Calculated properties

A complex of an Al atom occupying a Si lattice site and a Hf atom occupying a Si lattice site in quartz (O2Si) (space group No. 154) (charge 0, spin 1/2, about C1 symmetry, nucleus: O with 2 Si at 1.61 to 1.62 Å, 4.75 Å from the atom with the most spin) was studied in r2SCAN on HSE06 geometries (remark: HSE06, which gave the structure, may spread the hole too far), where its CQ(¹⁷O) equals -4.72 MHz and its local spin population from Voronoi analysis equals 0.038 electrons.
Within r²SCAN, cleavage along the (100) plane of CaF2 (space group No. 225) (fluorite structure, the atoms of one plane divided between the two faces, both surfaces F-terminated) is found to have a longitudinal elastic constant normal to the plane of 172 GPa.
Within r2SCAN+rVV10, the band of the symmetric Rh-O stretch of OH bonded to three Rh (one mode per cell) at the reacting site after the step H2O → OH* + H* (H2O dissociates at a bond to H) on adsorbate-free Rh(111) (1.0 nm² per periodic cell) (remark: such values missed their lab check in r2SCAN+rVV10; the product may have lower forms) is found to have a vibrational frequency in the harmonic approximation of 420 cm^-1 and a harmonic freq. (deuterated, H → D) of 407 cm^-1.
thermal ALD of Ti5Si3 on Si/Ti-terminated Ti5Si3(0001) using TiF4 and then SiH3Cl (doses: 10 Pa for 2 s then 100 Pa for 10 s, with 5 s purges) was studied in a mean-field microkinetic model on rev-vdW-DF2 (worse than guessing on published processes) (remark: this model missed its lab check; some by-products' volatility is assumed; no growth of Ti5Si3; that may be false, as this functional puts deposition too far uphill), where its net Si atom uptake per ALD cycle at 200 °C equals 0.072 atoms/nm² and its net Ti atom uptake per ALD cycle at 200 °C equals 0.037 atoms/nm².
Within RPBE//rev-vdW-DF2, the decomposition of SiH3N(CH3)2* into SiH2N(CH3)2* and H* over Si-terminated C54 TiSi2(111) with N(CH3)2 preadsorbed at 3.7 × 10¹⁴ cm⁻² (slab cell with a surface area of 1.36 nm²) (remark: the layer rearranges into a higher form than its reference, and a lower one may exist; it binds differently on the clean surface) is found to have a transition-state destabilization relative to the clean surface, both energies referenced to the gas (positive = less stable) of 1.58 eV.
A Ga atom (bonded to 4 O; 2.57 Å from the defect) at interstitial H (charge -1; as a hydroxyl; nearest metals Ga at 2.6 Å, In at 2.7 Å, Ga at 2.8 Å, Ga at 2.9 Å and Ga at 3.2 Å) in amorphous In-Ga oxide (In:Ga = 1:5) was studied in LAK on r2SCAN geometries (remark: such values missed their lab check; a learned potential made the glass; metals trap two of the electrons, and in HSE06 such forms are almost never as stable as charge +1; includes a lasting rearrangement of the glass), where its quadrupole interaction constant C_Q of the ⁷¹Ga nucleus equals -12.9 MHz.
Sr-Hf codoped zincblende GaN with 4.17% and 4.17% of the cations replaced, respectively (no applied stress, one SQS realization with cell contents Ga44Sr2Hf2N48) was studied in r2SCAN+rVV10, where its volume per cation site equals 23.54 Å3.
A N interstitial defect in bixbyite In2O3 (space group No. 206) (total spin moment of 1 μB in the +4 charge state and 0 μB in the +3 charge state, with a metastable structure in the +3 charge state) was studied in r²SCAN (remark: the same atoms are lower as another defect; the carrier changes its orbital on the way; one charge would lose its carrier to a band; from an extrapolated curve; such barriers missed their lab check, and real ones can be far lower), where its height of the crossing point above the initial-state minimum in the configuration coordinate diagram, electron capture at q = +4 equals 0.03 eV and its Marcus barrier height for electron trapping at the defect with charge +4 equals 0.08 eV.
substitutional W on the Al site of the Σ9(221)[1-10] symmetric tilt grain boundary in CsCl-type NiAl (solute coverage 1.35 atoms/nm²) was studied in RPBE (remark: not checked against measurements; a lower structure may exist), where its E_seg at the most stable site vs. the same site type in bulk NiAl (negative if bound) equals -0.64 eV.
Within HSE06 (partly with r2SCAN force constants) + T-matrix and Boltzmann transport, a Fe interstitial defect in sapphire (Al2O3) (defect charge +3, spin moment 1 μB, n_def = 1×10²⁰ cm⁻³, scattering by free carriers excluded, direction-averaged) (remark: the same calculation in r2SCAN missed its lab check on dopants that give free carriers; the defect's scattering is probably a little low; leaves out scattering by the defect's spin or reorientation) is found to have a lattice thermal conductivity reduction at 300 K of 28 % and a defect-induced thermal resistivity at 300 K of 10 m K/kW.
Within HSE06 on r2SCAN+rVV10 geometries, charge-compensated Zn-doped tetragonal Hf0.5Zr0.5O2 (P42/nmc) with Zn on 3.12% of cation sites and vacancies on 1.56% of O sites (epitaxially strained to the (001) plane of the polar phase at 0% biaxial strain, in its own lowest-energy orientation, single Zr16Hf15ZnO63 SQS) (remark: the same calculation in r2SCAN+rVV10 missed its lab check) is found to have a relative energy (polar Pca2_1 film = 0) of 38.6 meV per formula unit.
Vanadium (V, which isn't a vacancy) on La's site in hexagonal La2O3 (space group P-3m1) (net spin 3 μB at charge -1 and 4 μB at charge -2, in a metastable form at charge -2) was studied in HISS, where its ΔQ (-1/-2) equals 3.12 amu^½ Å and its max. atomic displacement, -1/-2 equals 0.12 angstrom.
Within RPBE on r2SCAN+rVV10 geometries, a shorted capacitor of tetragonal (P4mm) PbTiO3 (001) between NbO2-ended SrNbO3(001) electrodes (17 cation planes thick, ending in PbO, cubic perovskite SrNbO3 strained to fit the film, started as one domain, polarity named as it started) (remark: the same calculation in HSE06 missed its lab check; the film split into two opposed domains, so its polarization and field are only means; the relaxation didn't fully converge; sensitive to the k-mesh; sensitive to spin; carriers spilled into the film in r2SCAN+rVV10, so barriers and fields reflect a pinned band edge, not the interface; rough, as the potential in the film isn't linear) is found to have an electron injection barrier at the electrode from which the polarization points away of -0.53 eV, an n-type Schottky barrier with polarisation pointing towards the interface of -0.68 eV, a φBp at the interface where P points from the electrode into the film of 2.13 eV and a p-type SBH (polarization into the interface) of 2.29 eV.
Ga in the Σ5 (001) twist grain boundary of BCC Mo (solute concentration at the boundary of 1 atom/0.99 nm²) was studied in GGA-PBEsol (remark: only its sign in r2SCAN was checked against measurements), where its ΔW_sep per solute atom (Rice-Wang), solute at the most stable site of either fracture surface, negative for embrittlement equals -1.10 eV.
The etch reaction 1/2 Cu2O(s) + HCl(g) + 2 CO(g) → CuCl(CO)2(g) + 0.5 H2O(g) of bulk crystalline Cu2O (space group Pn-3m) was studied in r2SCAN+rVV10, where its energy change of the overall reaction per etched atom equals -0.93 eV.
the reaction CCOH* → CCO* + H* on Al/Ru-terminated RuAl(110) was studied in optB88-vdW//rev-vdW-DF2 (remark: not checked against measurements), where its reaction energy at infinite separation of the adsorbed species equals -0.83 eV.